First-principles data

HSE gives BaSr₂O₃ in P-3m1 a net moment of 0.0 μB/atom.